Crystal; Symmetry; Case; Method; Computed direct gap Eg,dir [eV]; experimental value
chalcopyrite CuInTe₂; -; -; HSE06; 0.967; band gap = 0.96 eV
BaO₃; Aea2; at 2.5 gigapascals; HLE16; 3.488; -